Simulation summary

According to r²SCAN, O8 Sn1 Zr3 (space group Immm, no. 71) (remark: without LO-TO splitting) has a highest-frequency Γ mode without LO–TO splitting of 772 1/cm.